1. Hf3ZrS5Se3 (Cm), V substituting for Hf (next to 4 S and 2 Se), 1 in 6: r2SCAN+D3(BJ)-ATM substitution energy 2.87 eV
2. lead mercury telluride PbHgTe2 (R3m), two-dimensional crystal, 2 layers: PW91 ionization potential 5.11 eV
3. layered α-AlLiO2, point defect Zn_Li, 1 in 16: DFT-LDA net spin moment of the cell 0.925 μB, largest spin moment on one atom 0.304 μB
4. zirconium tin selenide ZrSnSe4 (P-3m1), point defect In_Sn, 1 in 4: HSE (remark: doubtful) net spin moment of the cell 1 μB
5. titanium niobium silicide TiNbSi4 (Amm2), (010) slab, 5.3 Å film: RPBE density of states within about 0.2 eV of the Fermi level 0.673 states/eV per atom
6. ordered Ta0.6Nb0.4C (R-3m): GGA-PBE density of states within about 0.4 eV of the Fermi level 0.328 states/eV per atom
7. WNbS2Se2 (P-6m2): PBE+D3(BJ) (remark: doubtful) density of states within about 0.4 eV of the Fermi level 0.423 states/eV per atom
8. double perovskite InAgCs2F6 (Fm-3m), (110) slab, 6.4 Å film: GGA-PBEsol ionization potential 6.27 eV
9. zinc antimonide ZnSb2 (Pa-3), (001) slab, 13.1 Å film: r2SCAN+D4 surface energy 0.42 J/m²
10. CrSiTe3 (R-3), point defect Al_Si, 1 in 6: r²SCAN (remark: doubtful: it includes the strain energy of another functional's geometry) substitution energy 0.33 eV
11. vanadium sulfide V5S4 (I4/m), (110) slab, 18.8 Å film: r²SCAN work function 3.55 eV
12. anatase-type ZrO2 (I4_1/amd), (110) slab, 7.0 Å film: HSE06@PBE electron affinity 1.76 eV [lab value: ZrO2 (phase not stated): electron affinity 2.5 eV]
13. ordered MoS1.5Se0.5 (Cm), two-dimensional crystal, 2 layers: HSE06@PBE computed smallest direct gap 1.788 eV
14. zinc-blende GaSb (F-43m), neutral point defect Sb_Ga, 32-atom cell: GGA-PBE (remark: doubtful) net spin moment of the cell 0.500 μB, largest spin moment on one atom 0.036 μB
15. ordered Al0.25Ga0.75N (P-43m): PET-OMAD-S (machine-learned potential) energy of mixing from GaN and AlN in the F-43m structure -1.690 meV/atom
16. ordered CuIn0.5Ga0.5Se2 (I-4), point defect Hg_Ga, 1 in 4: PBE+D3(BJ) computed gap between filled and empty levels 0.000 eV